Computed values

Q: What does DD-PBE0 on HSE06 geometries give for Ti on Hf's site in HfO2 (Pca21) (charge +2, spin 1, about C1 symmetry, nucleus: Hf with 7 O at 2.10 to 2.22 Å, 3.26 Å from the atom with the most spin) (remark: a lower, rearranged state exists; the electron may be partly the host's own)?
A: The net spin within the atom's Voronoi cell is -0.008 electrons.

Task: estimate the HSE06 result for a Cl–B defect pair (Cl_{C}–B_{C}) in 4H-SiC (4H polytype, charge +1, spin 1/2, on the hexagonal site of C and the quasi-cubic site of C, about Cs symmetry, nucleus: Si with 3 C at 1.83 to 1.84 Å, 1 Cl at 2.49 Å and 3 Si at 2.61 to 2.62 Å, with the most spin).
Answer: net spin within the atom's Voronoi cell 0.338 electrons, integrated s spin density inside the atomic PAW sphere 0.020 electrons, Np↑ − Np↓ in the atom's PAW sphere 0.140 electrons and d contribution to the site's PAW-sphere spin magnetisation 0.016 electrons

Q: What does r2SCAN on HSE06 geometries give for a F–Al defect pair (F_{O}–Al_{Zr}) in monoclinic ZrO2 (charge +1, spin 1/2, on the O site with 3 Zr at a mean 2.09 Å, about C1 symmetry, nucleus: F with 2 Zr at 2.22 to 2.23 Å and 1 Al at 2.38 Å, part of the defect, 2.64 Å from the atom with the most spin) (remark: a lower, rearranged state exists)?
A: The net spin within the atom's Voronoi cell is 0.002 electrons.

Task: estimate the DD-PBE0 on HSE06 geometries result for a Ga–Au defect pair (Ga_{Si}–Au_{Si}) in diamond cubic Si (Fd-3m, no. 227) (charge +1, spin 1/2, about Cs symmetry, nucleus: Si with 3 Si at 2.34 to 2.37 Å and 1 Ga at 2.39 Å, 6.12 Å from the atom with the most spin).
Answer: net spin within the atom's Voronoi cell 0.033 electrons